Simulation summary

crystal  space group  system  method  remark  lattice thermal conductivity at room temperature with defect scattering from force-constant changes only [W/m-K]
4H-silicon carbide  P6₃mc, no. 186  substitutional Pt impurity at the Si site (Pt_Si), 4H polytype, hexagonal (h) Si site, charge -1, 3 unpaired electrons, no free-carrier scattering, 1e20 defects/cm³, averaged over directions  r2SCAN + T-matrix and Boltzmann transport  this method missed its lab check on dopants that give free carriers; the defect's scattering is probably a little low; leaves out scattering by the defect's spin or reorientation  269